Simulation summary

At the DFT-PBEsol level, a neutral missing Ag atom (VAg) in AlGa$_{2}$AgSc$_{4}$ (R$\bar{3}$m, no. 166) (supercell of 32 atoms) shows an electronic DOS in a window of about ±0.4 eV centered on the Fermi energy of 0.748 states/eV per atom.
At the DFT-r2SCAN level, the Ir$_{5}$MoV$_{4}$(110) surface (P4/mmm, no. 123) (5.8-Å-thick slab) shows an average nearest-neighbor distance of 2.592 Å, a film thickness (nucleus to nucleus) of 3.792 Å and a shortest interatomic distance of 2.556 Å.
At the DFT-r2SCAN level, a neutral Fe-on-Co antisite in CuFeCo4Se8 (I-4m2) (28-atom cell, from the pure elements) (remark: not the ground state; doubtful: the cell may not be fully relaxed) shows an E$_{form}$ of 0.44 eV.
At the DFT-HSE06 level, a neutral missing Sc atom (VSc) in ZnTiSc$_{2}$N (P4/mmm, no. 123) (30 atoms per supercell, pure elements as reference) (remark: doubtful: it includes the strain energy of another functional's geometry) shows an E$_{form}$ of 3.34 eV.
At the DFT-r2SCAN level, CoNi3CuAl5 (P4mm) shows a unit-cell parameter a of 2.887 Å and a unit-cell parameter c of 14.29 Å.
According to DFT (LDA), the TlO$_{3}$Cl(11$\bar{2}$0) surface (R3m, no. 160) (8.9-Å-thick slab) has a CBM depth below vacuum of 3.02 eV.
At the DFT (LDA) level, Mo2Re2S5Se3 (Pm) (remark: doubtful: it includes the strain energy of another functional's geometry) shows an E$_{form}$ of -0.67 eV/atom.
According to DFT (LDA), substitutional Re on the Ta site (ReTa) in magnesium tantalate (MgTa$_{2}$O$_{6}$) (P4$_{2}$/mnm, no. 136) (1 of 8 replaced) has a total spin magnetic moment of the cell of 1.999 Bohr magnetons and a maximum spin magnetic moment on a single atom of 1.401 Bohr magnetons.
At the DFT-PBEsol level, a neutral Lu vacancy (site 1 of 2) in Lu2ScAlO6 (R3) (40-atom cell, from the pure elements) shows an E$_{form}$ of 13.30 eV.
At the DFT-r2SCAN level, neutral interstitial Ge (Ge$_{\mathrm{i}}$) in ordered Sn$_{0.2}$Ge$_{0.4}$Si$_{0.4}$ (Imm2, no. 44) (supercell of 30 atoms) shows a maximum host-atom displacement of 0.231 Å.
At the SOGGA level, a neutral F interstitial (F$_{\mathrm{i}}$) in ordered In$_{0.75}$Ga$_{0.25}$As (R3m, no. 160) (48 atoms per supercell, pure elements as reference) (remark: doubtful: it includes the strain energy of another functional's geometry) shows an E$_{form}$ of -2.31 eV.
According to DFT-r2SCAN, Ag$_{3}$PSe$_{4}$ (P$\bar{4}$3m, no. 215) has a unit-cell parameter a of 5.864 Å, a ρ of 5.521 g/cc, an average nearest-neighbor distance of 2.396 Å and an average distance from P to its 4 nearest neighbors of 2.242 Å.
According to r2SCAN-L, substitutional Ba on the Ti site (BaTi) in ilmenite nickel titanate (R$\bar{3}$, no. 148) (1 of 8 replaced) (remark: not the ground state) has a total spin magnetic moment of the cell of 14 Bohr magnetons and a maximum spin magnetic moment on a single atom of 1.578 Bohr magnetons.
According to DFT-r2SCAN, FeSrBa$_{2}$O$_{6}$ (I4/m, no. 87) (remark: doubtful) has a V/N of 15.0 Å3/atom.
According to DFT-PBEsol, CsK3V4N8 (P-4m2) has a theoretical bandgap of 0.55 eV.
At the optB86b-vdW level, a neutral missing vanadium atom (Va$_{\mathrm{V}}$) (next to 8 Ru and 6 V) in Ru$_{6}$V$_{5}$Si (Cmmm, no. 65) (36 atoms per supercell, pure elements as reference) (remark: doubtful: it includes the strain energy of another functional's geometry) shows an E$_{form}$ of 1.44 eV.
At the DFT (LDA) level, the Ni$_{3}$Nb(0001) surface (P6$_{3}$/mmc, no. 194) (8.5-Å-thick slab) (remark: doubtful: it includes the strain energy of another functional's geometry) shows a surface energy γ of 2.49 J/m².
According to DFT-r2SCAN, substitutional Sb on the Bi site (SbBi) (site 1 of 2) in Bi$_{2}$ScNaO$_{6}$ (R3, no. 146) (1 of 8 replaced) has a unit-cell parameter a of 5.571 Å, a unit-cell parameter c of 15.50 Å, a mean dopant-site bond length (CN = 6) of 2.016 Å and an atomic volume change ΔΩ/Ω$_{0}$ of -1.034 %.
At the DFT-HSE06 level, a neutral Tl interstitial in TlNiGaF6 (P312) (27-atom cell, from the pure elements) (remark: doubtful: it includes the strain energy of another functional's geometry) shows an E$_{form}$ of 2.57 eV.
At the HISS level, substitutional Ir on the Cu site (IrCu) in copper(I) dicyanamide (CuC$_{2}$N$_{3}$) (Cmcm, no. 63) (25% Ir-doped) (remark: doubtful) shows a total spin magnetic moment of the cell of 2 Bohr magnetons and a maximum spin magnetic moment on a single atom of 1.010 Bohr magnetons.
At the r2SCAN-L level, a neutral Al-on-In antisite (site 2 of 2) in In3AlP2Sb2 (Amm2) (32-atom cell) shows a theoretical largest energy gap near the Fermi level of 0.326 eV and a theoretical energy separation between the highest filled and lowest empty states of 0.326 eV.
According to HSE03, the (11-20) surface of Hf3RhS6 (R-3) (12.1 Å film) has an electronic DOS in a window of about ±0.2 eV centered on the Fermi energy of 0.234 states/eV per atom.
According to r2SCAN+SOC, the IrKSe$_{2}$(11$\bar{2}$0) surface (R$\bar{3}$m, no. 166) (9.7-Å-thick slab) has a VBM depth below vacuum of 3.57 eV.
According to DFT-r2SCAN, neutral interstitial Sc (Sc$_{\mathrm{i}}$) in Sc$_{3}$Ge$_{2}$ (R$\bar{3}$, no. 148) (supercell of 30 atoms) (remark: doubtful: the result may have an error that comes from the set-up or the analysis) has a maximum host-atom displacement of 3.164 Å.
At the DFT-r2SCAN level, the Cu$_{3}$Au$_{2}$(0001) surface (R$\bar{3}$m, no. 166) (3.6-Å-thick slab) (remark: doubtful: the k-mesh, or the interpolation on it, may be too coarse) shows a work function φ of 5.18 eV.
According to DFT-HSE06, the AuLiH$_{2}$(11$\bar{2}$0) surface (R$\bar{3}$m, no. 166) (11.0-Å-thick slab) has a film thickness (nucleus to nucleus) of 9.883 Å and a shortest interatomic distance of 1.644 Å.
At the r2SCAN+SOC level, Rh$_{2}$Ti (Cmmm, no. 65) shows an electronic DOS in a window of about ±0.2 eV centered on the Fermi energy of 0.655 states/eV per atom.
According to DFT-HSE06, Ga substituting for Zn (site 1 of 3) in Sr2Ag3Zn4Sn (C222) (1 in 12) has an electronic DOS in a window of about ±0.4 eV centered on the Fermi energy of 0.382 states/eV per atom.
At the DFT-HSE06 level, a neutral Zn-on-Cd antisite in CdHgZn2Te4 (Pmm2) (32-atom cell, from the pure elements) (remark: doubtful: it includes the strain energy of another functional's geometry) shows an E$_{form}$ of -0.05 eV.
At the TASK level, substitutional Pt on the Y site (PtY) in B1 yttrium nitride (1 of 16 replaced) (remark: doubtful) shows a total spin magnetic moment of the cell of 0.478 Bohr magnetons and a maximum spin magnetic moment on a single atom of 0.284 Bohr magnetons.
According to DFT-r2SCAN, Au$_{2}$Ag$_{6}$Rh (Immm, no. 71) has an E$_{form}$ of 0.03 eV/atom.
According to SevenNet-l3i5 (machine-learned potential), the Sc$_{2}$S(100) surface (P4/nmm, no. 129) (10.8-Å-thick slab) has a surface energy γ of 1.04 J/m².